DFT results

HSE06 run on Li2AuSn2(001) [No. 141], 4.9 Å film (remark: doubtful: it includes the strain energy of another functional's geometry) finished: specific surface energy = 0.90 J m-2
r2SCAN run on ScFeSi [P4/nmm], Cu substituting for Fe, 1 in 8 finished: energy of substitution = -0.03 eV
PBEsol run on Nb2PdAl3 [No. 194], Hf replacing Nb (Hf_Nb), 1 in 12 finished: N(E) within ~0.4 eV of EF = 0.490 states/eV per atom
SCAN+rVV10 run on ordered Mg0.2Zn0.8Pt(101) [No. 123], 8.5 Å film finished: N(E) within ~0.2 eV of EF = 0.302 states/eV per atom
HSE06 run on RbPO3 [P21/c], (100) surface, 11.9 Å film finished: specific surface energy = 0.25 J m-2
PET-MAD-S 1.6 (machine-learned potential) run on InAl2PSb2 [No. 156] finished: frequency of the lowest Γ-point optical mode (negative values denote imaginary frequencies) = 39.47 cm⁻¹
optB88-vdW run on TlSe-type InGaTe2 [I4/mcm] finished: average volume per atom = 30.8 A^3/atom
RS-DDH run on K2ZnSi2O6 [C2221], S substituting for O (site 4 of 4), 1 in 24 finished: calculated largest Eg near the Fermi energy = 7.057 eV, calculated HOMO-LUMO gap = 7.057 eV
r2SCAN run on NbRh4Al5(110) [No. 123], 8.3 Å film finished: work function φ = 4.69 eV
PBEsol+DMFT run on NbIrZn [No. 189] finished: largest lasting magnetic moment of any d shell in the paramagnetic regime = 0.129 Bohr magnetons, largest instantaneous d-shell moment m_inst = 1.742 Bohr magnetons
WC run on Mg2ZnCdS3Se [No. 38] finished: formation energy per atom = -1.01 eV/atom
BEEF-vdW run on CrFe2GaC [No. 123], neutral C vacancy (V_C), 30-atom cell finished: N(E) within ~0.4 eV of EF = 0.895 states/eV per atom, spin polarisation in the vicinity of the Fermi level = -31.26 %, net magnetic moment of the simulation cell (spin only) = 32.63 Bohr magnetons, largest atomic spin magnetic moment = 2.201 Bohr magnetons
r2SCAN run on Ti3Ni4As4 [No. 121], Sn replacing As (Sn_As) (site 2 of 2), 1 in 12 finished: energy of substitution = 1.64 eV
PBEsol+U run on MgZn2S2Te [No. 156], neutral Mg on the Zn site (Mg_Zn) (next to 1 S and 3 Te), 54-atom cell finished: calculated largest Eg near the Fermi energy = 0.662 eV, calculated HOMO-LUMO gap = 0.662 eV
MS1 run on SrAuP(11-20) [No. 187], 4.3 Å film (remark: doubtful: it includes the strain energy of another functional's geometry) finished: specific surface energy = 0.79 J m-2
rVV10 run on Y2CI2 [No. 164], atomically thin sheet, 3 layers finished: CBM depth below vacuum = 4.72 eV